Calculated properties

DFT-HSE06 gives a (100) film of TaCoNi2 (about 7 Å thick, with Ru for the outermost Co) a D(E) averaged from about 0.2 eV below to about 0.2 eV above E_F of 0.473 states/eV per atom. DFT-HSE06 predicts that the point defect O_i⁰ in magnesium chromate (C2/m) (24-atom supercell) has a calculated maximum bandgap in the neighbourhood of the Fermi energy of 2.898 eV and a calculated HOMO-LUMO gap of 2.898 eV. DFT-r2SCAN gives the point defect Ga_Pb in orthorhombic lead(II) chloride (substituted fraction x = 1/8) a total spin magnetic moment of the cell of 1 μ_B and a maximum site-projected spin moment of 0.276 μ_B. PET-OMat-S (machine-learned potential) predicts that CoIrNi5Ru5 (Imm2) has a V/N of 12.4 Å³ per atom. DFT-HSE06 predicts that a (010)-oriented CoZr2S4 surface (Cm) (3.6 Å thick) has a net magnetic moment μ of 0.14 μB per atom. DFT-r2SCAN predicts that the point defect In_Si in PtZrSi (Pnma) (substituted fraction x = 1/8) has an energy of substitution of 2.08 eV. HSE12 predicts that the point defect Sc_Zr in β-zirconium molybdate (substituted fraction x = 1/4) has a calculated maximum bandgap in the neighbourhood of the Fermi energy of 4.057 eV, a calculated HOMO-LUMO gap of 0.179 eV, a total spin magnetic moment of the cell of 1 μ_B and a maximum site-projected spin moment of 0.321 μ_B. DFT-PBEsol gives Pd5Pt2Fe2 (C2/m) a bulk modulus B_0 of 214 GPa.